Calculated properties

| compound | symmetry | method | γ [mJ/(mol K²)] |
|---|---|---|---|
| orthorhombic Ag2Hg intermetallic | Immm | PBEsol with the coupling to phonons | 2.51 |
| LiMg2Zr | P4/mmm | PBEsol with the coupling to phonons | 12.82 |
| Zr6RuBi2 | P-62m | PBEsol with the coupling to phonons | 39.99 |
| delta′-dititanium nitride | I4_1/amd | PBEsol with the coupling to phonons | 3.64 |